1. uncovered (111) face of rhodium, C atom (in CO; bonded to O, and to 3 Rh of the surface; one of 2 alike) of the adsorbed product of the step Co(C5H5)(CO)* → Co(C5H5)* + CO* (earlier: CoCp(CO)2 dissociates at its bond to CO), surface concentration Γ = 1.01 nm⁻²: r²SCAN ΔSCF on r²SCAN+rVV10 geometries (remark: not checked against measurements; may be in another magnetic state; the product may have lower forms) core-level C 1s binding-energy shift (relative to C bonded to O and Co in gaseous CoCp(CO)2, after adding the adsorbate-free surface's work function) -2.43 eV, initial-state part of the C 1s shift (relative to C bonded to O and Co in gaseous CoCp(CO)2, after adding the adsorbate-free surface's work function) 0.59 eV, final-state (screening) part of the C 1s shift (relative to C bonded to O and Co in gaseous CoCp(CO)2, after adding the adsorbate-free surface's work function) -3.02 eV
2. clean (100) surface of germanium with p(2×2) ordering of buckled dimers, C atom (bonded to 3 H and C; one of 3 alike) of intact adsorbed GaEt3, surface concentration Γ = 0.78 nm⁻²: r²SCAN ΔSCF on r²SCAN+rVV10 geometries (remark: not checked against measurements; at best metastable, as a reacted form is lower) core-level C 1s binding-energy shift (relative to C bonded to 3 H and C in gaseous GaEt3) -1.40 eV, initial-state part of the C 1s shift (relative to C bonded to 3 H and C in gaseous GaEt3) 0.29 eV, final-state (screening) part of the C 1s shift (relative to C bonded to 3 H and C in gaseous GaEt3) -1.69 eV
3. hydroxylated monoclinic HfO2(-111), with 2.3 terminal OH and 2.3 bridging OH per nm², C atom (bonded to 3 H and Si; one of 3 alike) of intact adsorbed SiMe3(OH), coverage 0.76 per nm²: HSE06 ΔSCF on r²SCAN+rVV10 geometries (remark: not checked against measurements) core-level C 1s binding-energy shift (relative to C bonded to 3 H and Si in gaseous SiMe3(OH)) -0.45 eV
4. amorphous Ta₂O₅ with a surface OH density of 4.7 nm⁻², C atom (in C7H12HfNO; bonded to 3 H and N; one of 2 alike) of the adsorbed product of the step O-Hf(C5H5)(NMe2)2* + H2O → O-Hf(C5H5)(NMe2)(OH)* + HNMe2 (earlier: HfCp(NMe2)3 binds at O-H and loses NMe2 as HNMe2), surface concentration Γ = 0.79 nm⁻²: HSE06 ΔSCF on r²SCAN+rVV10 geometries (remark: not checked against measurements; one small patch, and a learned potential made the glass; the surface is metastable, as it has a lower form; the product may have lower forms) core-level C 1s binding-energy shift (relative to C bonded to 3 H and N in gaseous HfCp(NMe2)3) -0.53 eV
5. sapphire (alumina), La_{Al}-C_{Al} pair, charge +1, atom: C with 3 O at 1.29 to 1.30 Å and 1 La at 3.26 Å, part of the defect: HSE06 ΔSCF on r²SCAN geometries (remark: such values missed their lab check) core-level C 1s binding-energy shift (relative to C on Al's site at charge +1) -0.06 eV
6. nitrided SiO₂ film on the polar 4H-SiC surfaces, C atom (bonded to 4 Si at 1.83 to 1.90 Å; 2.2 Å from the defect's centre; 4.0 Å into the 4H-SiC from the interface at the Si face (0001) of 4H-SiC) at interstitial H (charge -1; 2.5 Å into the 4H-SiC from the interface at the Si face (0001) of 4H-SiC) in a stack: HSE06 ΔSCF (remark: atoms' shifts narrowly missed their lab check; one small model of the interface) core-level C 1s binding-energy shift (relative to the mean line inside the 4H-SiC without the defect) -0.97 eV
7. Ru(0001) with a quarter monolayer of atomic oxygen adsorbed at hcp hollows in a (2×2) arrangement, C atom (bonded to F, and to 3 Ru of the surface) of intact adsorbed CF, surface concentration Γ = 0.99 nm⁻²: r²SCAN ΔSCF on r²SCAN+rVV10 geometries (remark: not checked against measurements; at best metastable, as a reacted form is lower) core-level C 1s binding-energy shift (relative to C bonded to 4 H in gaseous CH4, after adding the adsorbate-free surface's work function) -0.70 eV, initial-state part of the C 1s shift (relative to C bonded to 4 H in gaseous CH4, after adding the adsorbate-free surface's work function) 4.40 eV, final-state (screening) part of the C 1s shift (relative to C bonded to 4 H in gaseous CH4, after adding the adsorbate-free surface's work function) -5.10 eV
8. uncovered (111) face of platinum, C atom (in CO; bonded to O, and to 3 Pt of the surface) of the adsorbed product of the step CCTBA → CO* + C11H10Co2O5* (CCTBA dissociates at its Co-C bond), surface concentration Γ = 0.94 nm⁻²: PBEsol ΔSCF on r²SCAN+rVV10 geometries (remark: not checked against measurements; the program warned about the relaxation's electronic state; the product may have lower forms) core-level C 1s binding-energy shift (relative to C bonded to O and Co in gaseous CCTBA, a mean over 6 such atoms, after adding the adsorbate-free surface's work function) -1.54 eV